WCl6 on 1 ML H-capped Si(111) (one H atop each top Si), intact molecule, surface coverage 0.87 nm^-2 | r2SCAN+rVV10 (remark: the gap nearly closes, so it's sensitive to the cell and method) | substrate deformation energy E_def,sub 0.00 eV | deformation energy of the adsorbate 0.01 eV | interaction energy between the deformed adsorbate and the deformed surface -0.46 eV | nonlocal vdW term of the adsorption energy -0.30 eV